DFT results

transition-state theory on rev-vdW-DF2//r²SCAN+rVV10 (no better than guessing on published processes) gives the initial uptake of bis(ethylcyclopentadienyl)ruthenium after the inhibitor butanal (100 Pa; a layer with a one-molecule gap in each cell wherever it stays) on bare Ru(0001) vs. methylated a-SiO2 as a SiOCH model (2.8 nm⁻² Si-CH3, 1.4 nm⁻² OH) (precursor at 10 Pa) (remark: this method missed its lab check on sticking probabilities; first steps on ideal surfaces, not a film's selectivity; one patch of a glass that a learned potential made; the slab may have a lower form; this approach missed its lab check on selectivity; uptake on Ru(0001) may be too high; uptake on SiOCH may be too high) a log10 of the Ru(0001)/SiOCH uptake rate ratio at 250 °C of 17.2 and a log10 of the Ru(0001)/SiOCH uptake rate ratio at 350 °C of 13.8.